Computed values

The removal of one surface atom as CF2(g) on originally adsorbate-free diamond(100) with rows of non-buckled dimers in 2×1 order, with 15.8 F nm⁻² added by adsorption (A = 1.01 nm² per surface cell) was studied in r²SCAN+rVV10 (remark: not checked against measurements; an upper bound; r2SCAN+rVV10's magnetism here may be an artefact), where its removal energy of the most easily removed site found, with surface species providing any ligands equals 7.65 eV.
The removal of one surface atom as Ti(g) on rearranged form of bare C54-TiSi2(001), after adsorbing 3.8 H per nm² (1.57 nm² cell) was studied in rev-vdW-DF2//r²SCAN+rVV10 (remark: not checked against measurements; an upper bound), where its removal energy of the most easily removed site found, with surface species providing any ligands equals 6.76 eV.
The removal of one surface atom as H2O(g) on rearranged configuration of clean monoclinic HfO$_2$(001) after HF adsorption at 11.4 molecules/nm² (A = 1.05 nm² per surface cell) was studied in RPBE//r²SCAN+rVV10 (remark: not checked against measurements; a rebuilt layer, which a real surface needn't reach; an upper bound), where its removal energy of the most easily removed site found, with surface species providing any ligands equals 0.12 eV.
Within r²SCAN+rVV10, the removal of one surface atom as NiO(g) on O/NiAl(110) with 1.1 O atoms nm⁻² adsorbed on the originally clean surface (A = 0.92 nm² per surface cell) (remark: not checked against measurements; an upper bound) is found to have a removal energy of the most easily removed site found, with surface species providing any ligands of 7.57 eV.
Within rev-vdW-DF2//r²SCAN+rVV10, the removal of one surface atom as SiF4(g) on initially bare Si(100), with buckled dimers (p(2×2)), after adsorbing 16.9 F per nm² (1.18 nm² cell) (remark: not checked against measurements; a rebuilt layer, which a real surface needn't reach; an upper bound) is found to have a removal energy of the most easily removed site found, with surface species providing any ligands of 1.30 eV.
The removal of one surface atom as InCl3(g) on Cl/InP(110) with 12.2 Cl atoms nm⁻² adsorbed on the originally clean surface (A = 1.47 nm² per surface cell) was studied in HSE06//r²SCAN+rVV10 (remark: not checked against measurements; a rebuilt layer, which a real surface needn't reach; an upper bound), where its removal energy of the most easily removed site found, with surface species providing any ligands equals 0.57 eV.
The removal of one surface atom as RuH(g) on initially bare RuAl(110), after adsorbing 12.0 H per nm² (1.00 nm² cell) was studied in rev-vdW-DF2//r²SCAN+rVV10 (remark: not checked against measurements; an upper bound; r2SCAN+rVV10's magnetism here may be an artefact), where its removal energy of the most easily removed site found, with surface species providing any ligands equals 7.38 eV.
The removal of one surface atom as Cu(g) on Cu(111) + 6.1 H/nm² (adsorbed on the bare surface) (A = 0.66 nm² per surface cell) was studied in r²SCAN+rVV10 (remark: not checked against measurements; an upper bound), where its removal energy of the most easily removed site found, with surface species providing any ligands equals 5.05 eV.
Within r²SCAN+rVV10, the removal of one surface atom as GaF(g) on pristine GaAs(110) after adsorption of 0.7 HF/nm² (A = 1.35 nm² per surface cell) (remark: not checked against measurements; an upper bound) is found to have a removal energy of the most easily removed site found, with surface species providing any ligands of 2.72 eV.
The removal of one surface atom as H2O(g) on hydroxylated anatase TiO$_2$(001) with 4.7 terminal OH/nm² after adsorption of 0.8 HF/nm² (A = 1.28 nm² per surface cell) was studied in HSE06//r²SCAN+rVV10 (remark: not checked against measurements; a rebuilt layer, which a real surface needn't reach; an upper bound), where its removal energy of the most easily removed site found, with surface species providing any ligands equals 0.61 eV.
Within RPBE//r²SCAN+rVV10, the removal of one surface atom as AlCl3(g) on hydroxylated α-Al2O3(0001), with 15.3 bridging OH per nm², after adsorbing 4.4 HCl per nm² (1.37 nm² cell) (remark: not checked against measurements; an upper bound) is found to have a removal energy of the most easily removed site found, with surface species providing any ligands of 1.80 eV.
Within rev-vdW-DF2//r²SCAN+rVV10, the removal of one surface atom as AlCl3(g) on Al(111) + 14.5 Cl/nm² (adsorbed on the bare surface) (A = 0.83 nm² per surface cell) (remark: not checked against measurements; a rebuilt layer, which a real surface needn't reach; an upper bound) is found to have a removal energy of the most easily removed site found, with surface species providing any ligands of 0.89 eV.
Within rev-vdW-DF2//r²SCAN+rVV10, the removal of one surface atom as Ti(g) on clean TiN(100) (A = 0.71 nm² per surface cell) (remark: not checked against measurements; an upper bound) is found to have a removal energy of the most easily removed site found, with surface species providing any ligands of 9.17 eV.
Within HSE06//r²SCAN+rVV10, the removal of one surface atom as ZnCl2(g) on hydroxylated (0001) surface of wurtzite ZnO, bearing 5.6 bridging OH per nm², after uptake of 3.7 HCl per nm² (A = 1.08 nm² per surface cell) (remark: not checked against measurements; a rebuilt layer, which a real surface needn't reach; an upper bound; the polar slab has an unscreened field) is found to have a removal energy of the most easily removed site found, with surface species providing any ligands of 3.26 eV.
Within RPBE//r²SCAN+rVV10, the removal of one surface atom as H2O(g) on initially bare bixbyite In$_2$O$_3$(111) surface at hydrogen coverage of 20.3 atoms nm⁻² (A = 1.78 nm² per surface cell) (remark: not checked against measurements; a rebuilt layer, which a real surface needn't reach; an upper bound; electrons probably enter the slab's conduction band, so it's sensitive to the cell and method) is found to have a removal energy of the most easily removed site found, with surface species providing any ligands of 0.27 eV.
The removal of one surface atom as GeO(g) on initially bare Ge(100), with buckled dimers (p(2×2)), after adsorbing 1.6 O per nm² (1.28 nm² cell) was studied in rev-vdW-DF2//r²SCAN+rVV10 (remark: not checked against measurements; a rebuilt layer, which a real surface needn't reach; an upper bound), where its removal energy of the most easily removed site found, with surface species providing any ligands equals 2.79 eV.
The removal of one surface atom as GaF3(g) on reconstructed clean β-Ga$_2$O$_3$(010) surface after replacement of 10.2 O atoms per nm² with 2 F each (A = 1.37 nm² per surface cell) was studied in RPBE//r²SCAN+rVV10 (remark: not checked against measurements; a rebuilt layer, which a real surface needn't reach; an upper bound), where its removal energy of the most easily removed site found, with surface species providing any ligands equals 1.13 eV.
The removal of one surface atom as MoO2F2(g) on (110) face of Mo carrying half a monolayer of O adatoms in threefold hollows with 2×1 periodicity, following adsorptive uptake of 10.7 F per nm² (A = 1.12 nm² per surface cell) was studied in RPBE//r²SCAN+rVV10 (remark: not checked against measurements; a rebuilt layer, which a real surface needn't reach; an upper bound), where its removal energy of the most easily removed site found, with surface species providing any ligands equals -0.58 eV.
Within r²SCAN+rVV10, the removal of one surface atom as TaCl5(g) on Cl adsorbed on clean cubic TaN(100), coverage 20.8 nm⁻² (A = 0.77 nm² per surface cell) (remark: not checked against measurements; a rebuilt layer, which a real surface needn't reach; an upper bound; r2SCAN+rVV10's magnetism here may be an artefact; the slab may be too thin; the starting surface has a lower form) is found to have a removal energy of the most easily removed site found, with surface species providing any ligands of 2.46 eV.
The removal of one surface atom as RhO2(g) on initially bare Rh(100), after adsorbing 20.9 O per nm² (1.15 nm² cell) was studied in rev-vdW-DF2//r²SCAN+rVV10 (remark: not checked against measurements; a rebuilt layer, which a real surface needn't reach; an upper bound; its electronic state is in doubt; r2SCAN+rVV10's magnetism here may be an artefact; this coverage is unstable against its neighbours, or a lower structure was missed), where its removal energy of the most easily removed site found, with surface species providing any ligands equals 5.90 eV.
Within rev-vdW-DF2//r²SCAN+rVV10, the removal of one surface atom as MgF2(g) on initially bare MgO(100) after substitution of 11.4 O per nm², each by 2 F (A = 1.41 nm² per surface cell) (remark: not checked against measurements; a rebuilt layer, which a real surface needn't reach; an upper bound; the slab may be too thin) is found to have a removal energy of the most easily removed site found, with surface species providing any ligands of 5.16 eV.
Within r²SCAN+rVV10, the removal of one surface atom as GaCl3(g) on pristine GaN(10-10) after adsorption of 4.1 HCl/nm² (A = 0.99 nm² per surface cell) (remark: not checked against measurements; an upper bound) is found to have a removal energy of the most easily removed site found, with surface species providing any ligands of 6.76 eV.
Within RPBE//r²SCAN+rVV10, the removal of one surface atom as IrF6(g) on Ir(111) + 7.9 F/nm² (adsorbed on the bare surface) (A = 0.76 nm² per surface cell) (remark: not checked against measurements; an upper bound) is found to have a removal energy of the most easily removed site found, with surface species providing any ligands of 3.87 eV.
The removal of one surface atom as SiCl2(g) on Cl-terminated Si$_{0.5}$Ge$_{0.5}$(100)-(2×1) (one Cl per dimer atom) after adsorption of 13.1 O atoms/nm² (A = 1.23 nm² per surface cell) was studied in RPBE//r²SCAN+rVV10 (remark: not checked against measurements; a rebuilt layer, which a real surface needn't reach; an upper bound; one random arrangement of the alloy), where its removal energy of the most easily removed site found, with surface species providing any ligands equals 3.59 eV.
The removal of one surface atom as NH3(g) on AlN(10-10), with one OH on each top Al and one H on each top N, after adsorbing 2.2 HF per nm² (A = 0.93 nm² per surface cell) was studied in rev-vdW-DF2//r²SCAN+rVV10 (remark: not checked against measurements; a rebuilt layer, which a real surface needn't reach; an upper bound; the starting surface has a lower form), where its removal energy of the most easily removed site found, with surface species providing any ligands equals 0.24 eV.
The removal of one surface atom as Pt(g) on initially bare Pt(111), after adsorbing 15.0 O per nm² (0.80 nm² cell) was studied in rev-vdW-DF2//r²SCAN+rVV10 (remark: not checked against measurements; a rebuilt layer, which a real surface needn't reach; an upper bound; r2SCAN+rVV10's magnetism here may be an artefact), where its removal energy of the most easily removed site found, with surface species providing any ligands equals 6.60 eV.
The removal of one surface atom as SiF4(g) on F-substituted β-Si$_3$N$_4$(10-10) (6.0 N nm⁻² removed from the bare surface, 3 F added per N removed) (A = 1.32 nm² per surface cell) was studied in r²SCAN+rVV10 (remark: not checked against measurements; a rebuilt layer, which a real surface needn't reach; an upper bound), where its removal energy of the most easily removed site found, with surface species providing any ligands equals 3.10 eV.
The removal of one surface atom as Ni(g) on initially bare Ni(111), after adsorbing 9.6 Cl per nm² (0.62 nm² cell) was studied in r²SCAN+rVV10 (remark: not checked against measurements; an upper bound), where its removal energy of the most easily removed site found, with surface species providing any ligands equals 5.12 eV.
Within r²SCAN+rVV10, the removal of one surface atom as Ni(g) on clean (010) surface of orthorhombic NiSi (Pnma setting with b < a and b < c) (A = 1.13 nm² per surface cell) (remark: not checked against measurements; an upper bound) is found to have a removal energy of the most easily removed site found, with surface species providing any ligands of 5.79 eV.
Within rev-vdW-DF2//r²SCAN+rVV10, the removal of one surface atom as SO2(g) on monolayer MoS2, after replacing 8.6 S per nm² by O (1.40 nm² cell) (remark: not checked against measurements; an upper bound) is found to have a removal energy of the most easily removed site found, with surface species providing any ligands of 8.60 eV.
The removal of one surface atom as H2O(g) on rearranged form of amorphous SiO2 with free OH, after adsorbing 5.5 HCl per nm² (1.45 nm² cell) was studied in RPBE//r²SCAN+rVV10 (remark: not checked against measurements; a rebuilt layer, which a real surface needn't reach; an upper bound; one patch of a glass that a learned potential made), where its removal energy of the most easily removed site found, with surface species providing any ligands equals 0.27 eV.
The removal of one surface atom as AuBr2(g) on Au(100) + 8.9 Br/nm² (adsorbed on the bare surface) (A = 1.34 nm² per surface cell) was studied in rev-vdW-DF2//r²SCAN+rVV10 (remark: not checked against measurements; a rebuilt layer, which a real surface needn't reach; an upper bound), where its removal energy of the most easily removed site found, with surface species providing any ligands equals 1.64 eV.